With r²SCAN+rVV10, we obtain for Bi substituting for Pb in SrPb2Te3 [C2/m] (1 in 10) (remark: doubtful) a substitutional energy of 1.4 eV.
With HSE12s, we obtain for the (010) surface of Zr8N2O [C2/m] (7.6 Å film) a theoretical band gap of 0.0 eV.